{"compound": "LaCdAsO", "space_group": "P4/nmm", "system": "carriers: holes", "method": "PBEsol, with HSE06's band energies", "hole mobility μh along the most favorable axis, calculated with full matrix elements [cm²/(V s)]": 98, "basal-plane hole mobility (tetragonal, trigonal or hexagonal crystal) [cm²/(V s)]": 98, "hole mobility μh along the tetragonal, trigonal or hexagonal c axis [cm²/(V s)]": 29, "hole mobility weighted by the density-of-states effective mass to the power 3/2 [cm²/(V s)]": 28, "hole momentum relaxation time [fs]": 21, "magnitude of the thermoelectric power α for hole doping of 10¹⁸ cm⁻³ within that model [uV/K]": 380}
{"compound": "In3AlO6", "space_group": "R3", "system": "carriers: holes", "method": "PBEsol, with HSE06's band energies", "hole mobility μh along the most favorable axis, calculated with full matrix elements [cm²/(V s)]": 7, "basal-plane hole mobility (tetragonal, trigonal or hexagonal crystal) [cm²/(V s)]": 7, "hole mobility μh along the tetragonal, trigonal or hexagonal c axis [cm²/(V s)]": 4, "hole mobility weighted by the density-of-states effective mass to the power 3/2 [cm²/(V s)]": 220, "hole momentum relaxation time [fs]": 9, "magnitude of the thermoelectric power α for hole doping of 10¹⁸ cm⁻³ within that model [uV/K]": 730}
{"compound": "inverse spinel MgIn2S4", "space_group": "Imma", "system": "carriers: holes", "method": "PBEsol, with HSE06's band energies", "remark": "not converged", "hole mobility μh along the most favorable axis, calculated with full matrix elements [cm²/(V s)]": 4, "hole momentum relaxation time [fs]": 4}